First-principles data

We ran scalar-relativistic r²SCAN on a single gas-phase pair of neutral F and Na atoms (lowest state found, E(AB) − E(A) − E(B)) (remark: not checked against measurements) and found that its E_int at R = 0.35 Å is 720.3 eV, its E_int at R = 0.4 Å is 504.4 eV, its E_int at R = 0.45 Å is 359.8 eV, its E_int at R = 0.5 Å is 261.4 eV, its E_int at R = 0.6 Å is 146.1 eV and its E_int at R = 0.7 Å is 88.57 eV. We ran r²SCAN-D4//ωB97X-D3(BJ) on the gas-phase ion-pair formation e⁻ + Fe(C2Me2)(CO)3 → Fe(C2Me2)(CO)2⁻ + CO⁺ + e⁻ (C2Me2: 2-butyne) (remark: not checked against measurements; the double hybrid and the other functionals disagree) and found that its thermodynamic threshold (T = 0 K) is 13.89 eV.